First-principles data

SrSeS (Ima2, orthorhombic) by a calculation of effective masses (r2SCAN on HSE06+D3's structure, without spin-orbit coupling) -> smallest principal effective mass of holes 0.36 m0, maximum eigenvalue of the hole effective-mass tensor 2.07 m0, energy separation between the highest and second-highest valence bands at the VBM k-point 1.25 eV, smallest splitting between the lowest and next conduction bands near the conduction band minimum 0.27 eV, smallest energy separation to the next band among states near the valence band maximum 1.15 eV
TaSbO4 (C2/c, monoclinic) by a calculation of effective masses (r2SCAN on HSE06's structure, without spin-orbit coupling) -> smallest principal effective mass of holes 0.31 m0, maximum eigenvalue of the hole effective-mass tensor 2.45 m0, energy separation between the highest and second-highest valence bands at the VBM k-point 0.56 eV, smallest splitting between the lowest and next conduction bands near the conduction band minimum 0.25 eV, smallest energy separation to the next band among states near the valence band maximum 0.46 eV
LiSn(CN2)N (R3m) by r²SCAN -> smallest principal effective mass of holes 1.01 m0, maximum eigenvalue of the hole effective-mass tensor 3.04 m0, hole DOS mass 6.18 m0, energy separation between the highest and second-highest valence bands at the VBM k-point 0.48 eV, smallest energy separation to the next band among states near the valence band maximum 0.00 eV, depth of the highest opposite-spin valence state below the valence band maximum 0.00 eV
Cu9Ga13S24 (P-4) by a calculation of effective masses (r2SCAN on HSE06+D3's structure, without spin-orbit coupling) -> smallest principal effective mass of holes 0.84 m0, energy separation between the highest and second-highest valence bands at the VBM k-point 0.00 eV, smallest splitting between the lowest and next conduction bands near the conduction band minimum 0.19 eV, smallest energy separation to the next band among states near the valence band maximum 0.00 eV, abs(E_c↑ − E_c↓) 0.00 eV, depth of the highest opposite-spin valence state below the valence band maximum 0.00 eV
MgGeTeO6 (P312, trigonal) by a calculation of effective masses (r2SCAN on HSE06's structure, without spin-orbit coupling) -> smallest principal effective mass of holes 2.03 m0, maximum eigenvalue of the hole effective-mass tensor 14.13 m0, energy separation between the highest and second-highest valence bands at the VBM k-point 0.56 eV, smallest splitting between the lowest and next conduction bands near the conduction band minimum 3.20 eV, smallest energy separation to the next band among states near the valence band maximum 0.04 eV
calcium stannate (CaSnO3) (R-3, rhombohedral) by a calculation of effective masses (r2SCAN on HSE06's structure, without spin-orbit coupling) -> smallest principal effective mass of holes 3.40 m0, maximum eigenvalue of the hole effective-mass tensor 4.20 m0, energy separation between the highest and second-highest valence bands at the VBM k-point 0.22 eV, min[E_CB2(k) − E_CB1(k)] for k near the CBM (r2SCAN) 3.27 eV, smallest energy separation to the next band among states near the valence band maximum 0.00 eV
NaMg3SiAs (P4/nmm, tetragonal) by a calculation of effective masses (r2SCAN on HSE06's structure, without spin-orbit coupling) -> smallest principal effective mass of holes 0.35 m0, maximum eigenvalue of the hole effective-mass tensor 4.88 m0, energy separation between the highest and second-highest valence bands at the VBM k-point 0.00 eV, smallest splitting between the lowest and next conduction bands near the conduction band minimum 0.39 eV, smallest energy separation to the next band among states near the valence band maximum 0.00 eV, abs(E_c↑ − E_c↓) 0.00 eV
Ca6SiN2Se (P4/mmm, tetragonal) by a calculation of effective masses (r2SCAN on HSE06's structure, without spin-orbit coupling) -> smallest principal effective mass of holes 0.31 m0, maximum eigenvalue of the hole effective-mass tensor 1.52 m0, energy separation between the highest and second-highest valence bands at the VBM k-point 0.00 eV, smallest splitting between the lowest and next conduction bands near the conduction band minimum 0.02 eV, smallest energy separation to the next band among states near the valence band maximum 0.00 eV, average effective mass of the heavier carrier (r2SCAN) 0.42 m0
kyawthuite (bismuth antimonate) by a calculation of effective masses (r2SCAN on HSE06's structure, without spin-orbit coupling) -> smallest principal effective mass of holes 0.96 m0, maximum eigenvalue of the hole effective-mass tensor 16.61 m0, energy separation between the highest and second-highest valence bands at the VBM k-point 0.21 eV, smallest splitting between the lowest and next conduction bands near the conduction band minimum 0.61 eV, smallest energy separation to the next band among states near the valence band maximum 0.10 eV
ZnW2O5Cl4 (I-4m2) by r2SCAN+D4 -> smallest principal effective mass of holes 2.63 m0, maximum eigenvalue of the hole effective-mass tensor 27.04 m0, energy separation between the highest and second-highest valence bands at the VBM k-point 0.00 eV, avg. intralayer electron eff. mass 0.19 m0
lead metatantalate (PbTa2O6) (P-31m, trigonal) by a calculation of effective masses (r2SCAN on HSE06's structure, without spin-orbit coupling) -> smallest principal effective mass of holes 0.58 m0, maximum eigenvalue of the hole effective-mass tensor 0.75 m0, energy separation between the highest and second-highest valence bands at the VBM k-point 1.62 eV, smallest splitting between the lowest and next conduction bands near the conduction band minimum 0.08 eV, smallest energy separation to the next band among states near the valence band maximum 1.52 eV
BeSnO3 (R-3c) by a calculation of effective masses (r2SCAN on HSE06's structure, without spin-orbit coupling) -> smallest principal effective mass of holes 2.72 m0, maximum eigenvalue of the hole effective-mass tensor 7.11 m0, energy separation between the highest and second-highest valence bands at the VBM k-point 0.18 eV, smallest splitting between the lowest and next conduction bands near the conduction band minimum 4.77 eV, smallest energy separation to the next band among states near the valence band maximum 0.00 eV
RbHf2N3 (I4/mmm, tetragonal) by a calculation of effective masses (r2SCAN on HSE06's structure, without spin-orbit coupling) -> smallest principal effective mass of holes 0.44 m0, maximum eigenvalue of the hole effective-mass tensor 1.53 m0, energy separation between the highest and second-highest valence bands at the VBM k-point 0.00 eV, smallest splitting between the lowest and next conduction bands near the conduction band minimum 2.11 eV, smallest energy separation to the next band among states near the valence band maximum 0.00 eV
LiCaAs (Pnma) by a calculation of effective masses (r2SCAN on HSE06's structure, without spin-orbit coupling) -> smallest principal effective mass of holes 0.24 m0, maximum eigenvalue of the hole effective-mass tensor 0.86 m0, energy separation between the highest and second-highest valence bands at the VBM k-point 0.09 eV, smallest splitting between the lowest and next conduction bands near the conduction band minimum 0.00 eV, smallest energy separation to the next band among states near the valence band maximum 0.02 eV, average effective mass of the heavier carrier (r2SCAN) 0.63 m0
Ba2CaMoO6 (Fm-3m) by a calculation of effective masses (r2SCAN on HSE06's structure, without spin-orbit coupling) -> smallest principal effective mass of holes 2.52 m0, maximum eigenvalue of the hole effective-mass tensor 2.52 m0, energy separation between the highest and second-highest valence bands at the VBM k-point 0.00 eV, min[E_CB2(k) − E_CB1(k)] for k near the CBM (r2SCAN) 0.85 eV, smallest energy separation to the next band among states near the valence band maximum 0.00 eV
cadmium metagermanate (CdGeO3) (C2/c, monoclinic) by a calculation of effective masses (r2SCAN on HSE06's structure, without spin-orbit coupling) -> smallest principal effective mass of holes 1.91 m0, maximum eigenvalue of the hole effective-mass tensor 5.55 m0, energy separation between the highest and second-highest valence bands at the VBM k-point 0.24 eV, smallest splitting between the lowest and next conduction bands near the conduction band minimum 3.22 eV, smallest energy separation to the next band among states near the valence band maximum 0.00 eV, abs(E_c↑ − E_c↓) 0.00 eV